First-principles data

crystal & space group & system & theory & remark & CBM depth below vacuum [eV] \\
\hline
Sb$_{4}$SSe$_{2}$Te$_{3}$ & - & nanosheet & DFT (PBE) & doubtful & 4.58 \\
AgCuAl$_{2}$O$_{4}$(11$\bar{2}$0) slab & No. 187 & 7.3 Å thick film & PBE+D4 & - & 3.62 \\
beta-NaFeO2-type MgSiN$_{2}$(100) slab & - & 13.2 Å thick film & DFT (PBEsol) & - & 2.58 \\
Hf2Se3S & Cm & sheet, 3 layers & r2SCAN+rVV10 & doubtful & 5.11 \\
ZnSnS$_{2}$ & No. 160 & nanosheet, 2-layer-thick film & DFT-LDA & doubtful & 4.54 \\
ordered Sn$_{0.25}$Ge$_{0.75}$(11$\bar{2}$0) slab & No. 156 & 4.2-Å-thick slab passivated with hydrogen & DFT (PBE) & - & 2.94 \\
BaAu$_{2}$PbO$_{4}$(010) slab & No. 12 & 7.6 Å thick film & revPBE & - & 4.16 \\
InAs & - & (110)-oriented film, ≈9 Å thick, As → N substitution at the outermost As sites & DFT (PBEsol) & - & 4.69 \\